Computed values

Task: estimate the r2SCAN result for Tl3Ni on an Al2O3 substrate (remark: a learned potential made the glass; this method failed a lab check: effective work function on HfO₂).
Answer: effective work function 3.868 eV

Task: estimate the r2SCAN result for the Ga2AsP(001)/TiAl2 interface.
Answer: interface energy 0.79 J/m²

Task: estimate the HSE06 result for substitutional B on the Si site at the C54-TiSi2(111)/Si(001) interface (1.12×10¹⁴ per cm²) (remark: another sort of site lies lower; the reference site may not be converged; a lone dopant may differ; an idealized interface; the same calculation in r2SCAN failed its lab check).
Answer: segregation energy (from the interior of Si) -1.42 eV, segregation energy (from the interior of C54-TiSi2) -1.99 eV and partition energy (inside C54-TiSi2 less inside Si) 0.58 eV

Q: What does HSE06 with r2SCAN's spin-orbit shift give for a WSSe/PtSTe van der Waals heterostructure?
A: The computed lower sheet's gap is 1.230 eV and the computed upper sheet's gap is 1.904 eV.